We ran DD-PBE0 on HSE06 geometries on a Mn(Ga)-Fᵢ pair in wurtzite gallium nitride (space group P6₃mc, #186) (charge 0, spin 3/2, about Cs symmetry, nucleus: Ga with 4 N at 1.94 to 1.98 Å, 3.22 Å from the atom with the most spin, mean of 2 alike) (remark: the isotropic part lacks core polarization) and found that its isotropic ⁶⁹Ga hyperfine coupling a is 19.3 MHz and its axial ⁶⁹Ga hyperfine coupling b (A∥ = a + 2b) is 1.22 MHz.

We ran DD-PBE0 on HSE06 geometries on a Ca(Ga)-Fe(Ga) pair in monoclinic gallium oxide (charge +1, spin 3/2, on the Ga site with 6 O at a mean 2.00 Å and the Ga site with 6 O at a mean 2.00 Å, about C1 symmetry, nucleus: Ga with 6 O at 1.91 to 2.11 Å, 3.06 Å from the atom with the most spin) (remark: the ground state is unsure; the isotropic part lacks core polarization) and found that its isotropic ⁶⁹Ga hyperfine coupling a is 6.94 MHz and its axial ⁶⁹Ga hyperfine coupling b (A∥ = a + 2b) is 0.92 MHz.